Computed values

* CdZnSi2O6 in R3, -3% uniaxial strain along [1-100]: PET-OMAD-S (machine-learned potential) ΔE vs. the undeformed cell 7.755 meV per atom, axial stress under uniaxial loading (tensile positive) -8.320 GPa
* W$_4$MoCAs$_4$ in P3m1, trigonal, -1.5% (11$\bar{2}$0) biaxial strain: PET-MAD-S 1.6 (machine-learned potential) ΔE vs. the undeformed cell 8.452 meV per atom, ⟨σ$_∥$⟩ (tension positive) -6.010 GPa
* CuCoNi$_2$Al$_4$ in Pmmm, orthorhombic, uniaxial [010] strain of +1%: PET-OMat-S (machine-learned potential) ΔE vs. the undeformed cell 0.307 meV per atom, axial stress under uniaxial loading (tensile positive) 0.758 GPa
* Mg$_5$HgSTe$_2$Se$_3$ in Cm, monoclinic, -2.4% (100) biaxial strain: PET-MAD-S 1.6 (machine-learned potential) ΔE vs. the undeformed cell 6.221 meV per atom, ⟨σ$_∥$⟩ (tension positive) -1.475 GPa
* TiO2 in P3221, +2.4% biaxial strain in the (11-20) plane: Buckingham (force field) ΔE vs. the undeformed cell 4.836 meV per atom, ⟨σ$_∥$⟩ (tension positive) 1.575 GPa
* AuGaSSe in Cm, monoclinic, -0.5% (001) biaxial strain: r²SCAN+D3(BJ) ΔE vs. the undeformed cell 0.444 meV per atom, ⟨σ$_∥$⟩ (tension positive) -0.604 GPa
* wurtzite MgS in P63mc, +1.6% biaxial strain in the (0001) plane, other dimensions held: DFT (PBE) ΔE vs. the undeformed cell 4.193 meV per atom, ⟨σ$_∥$⟩ (tension positive) 1.974 GPa
* NiAgAl$_2$ in R3m, rhombohedral, (0001) biaxial strain, ε$_∥$ = +3%, ε$_⊥$ = 0: EAM (force field) (remark: doubtful: it relaxed to a cell whose proportions differ from the given one's by over 8%) ΔE vs. the undeformed cell 20.50 meV per atom, ⟨σ$_∥$⟩ (tension positive) 6.422 GPa
* In$_6$Se$_7$ in P2$_1$/m, monoclinic, uniaxial [010] strain of +0.8%: DFT (PBEsol) ΔE vs. the undeformed cell 0.289 meV per atom, axial stress under uniaxial loading (tensile positive) 0.467 GPa
* rhombohedral graphite (C), +2% (0001) biaxial strain: rev-vdW-DF2 ΔE vs. the undeformed cell 24.58 meV per atom, ⟨σ$_∥$⟩ (tension positive) 22.53 GPa
* MnHg$_2$Ga$_2$ in Fmmm, orthorhombic, (001) biaxial strain, ε$_∥$ = -3.6%, ε$_⊥$ = 0: MACE-MPA-0 (machine-learned potential) (remark: not the ground state) ΔE vs. the undeformed cell 26.00 meV per atom, ⟨σ$_∥$⟩ (tension positive) -5.989 GPa
* KCoO2 in Cmme, +3% biaxial strain in the (001) plane, other dimensions held: PET-OMat-S+D3(BJ) (machine-learned potential) ΔE vs. the undeformed cell 16.31 meV per atom, ⟨σ$_∥$⟩ (tension positive) 5.713 GPa
* β-Si$_3$N$_4$, +1.5% strain along [0001], no Poisson relaxation: DFT (PBEsol) (remark: doubtful) ΔE vs. the undeformed cell 3.708 meV per atom
* Hf7V in P-6m2, +2% biaxial strain in the (0001) plane: PET-OMAD-S (machine-learned potential) ΔE vs. the undeformed cell 8.024 meV per atom, ⟨σ$_∥$⟩ (tension positive) 3.194 GPa
* rhombohedral Sb, +1.5% strain along [0001], no Poisson relaxation: DFT (PBE) ΔE vs. the undeformed cell 0.736 meV per atom, axial stress under uniaxial loading (tensile positive) 0.507 GPa
* rock-salt CaS in Fm-3m, +2% uniaxial strain along [001], other dimensions held: DFT (PBEsol) (remark: doubtful: it includes the strain energy of another functional's geometry) ΔE vs. the undeformed cell 10.22 meV per atom